ordered In0.75Al0.25P (Cm), using the Ga3AlP4 cell parameters by GGA-PBEsol -> electron effective mass 0.33 electron masses
NaCl-type calcium selenide by GLLB-SC -> electron effective mass 0.41 electron masses
NbO8Rb3 (I-42m), biaxially strained by -1.5% in the (100) plane, cell otherwise fixed by revTPSS -> electron effective mass 2.21 electron masses
InCl3, sheet by GLLB-SC -> electron effective mass 1.00 electron masses
ordered In0.5Al1.5O3 (Cm) by GGA-PBEsol -> electron effective mass 0.32 electron masses
SnO2 (stannic oxide) (P3_221) by r2SCAN meta-GGA -> electron effective mass 0.33 electron masses; vs lab value: SnO2 (P42/mnm): electron mass 0.3 m_e (density-of-states)
O6Pb2SeTe (Pm), using the Ba2TeSeO6 cell parameters by GGA-PBEsol -> electron effective mass 0.50 electron masses
YSc2AlN4 (Cm), -0.75% biaxial strain in the (100) plane by GGA-PBEsol (remark: doubtful: the gap is so narrow that the bands may be inverted) -> electron effective mass 0.24 electron masses
ordered Cs0.5Li1.5S (P-3m1), +2% equibiaxial strain in (0001) by GGA-PBE -> electron effective mass 0.44 electron masses
BiCs2F6Na (P4/mmm) by GGA-PBEsol -> electron effective mass 0.52 electron masses
tetragonal chalcocite (cuprous sulfide), +0.5% uniaxial deformation along [110] by r2SCAN+D3(BJ)-ATM -> electron effective mass 0.29 electron masses
cubic PTO by AM05 (remark: doubtful) -> electron effective mass 0.64 electron masses